{"formula": "Sn2W", "sg": "P6422, no. 181", "xc": "MACE-MPA-0 (machine-learned potential)", "compression modulus [GPa]": 102}
{"formula": "NbTi3Si8", "sg": "Cm, no. 8", "xc": "PET-MAD-S 1.6 (machine-learned potential)", "compression modulus [GPa]": 133}
{"formula": "PbCr3", "sg": "Pm-3n, no. 223", "xc": "r2SCAN meta-GGA", "remark": "doubtful", "compression modulus [GPa]": 200}
{"formula": "ZrTiS2Se2", "sg": "P3m1", "xc": "r²SCAN+rVV10", "compression modulus [GPa]": 37}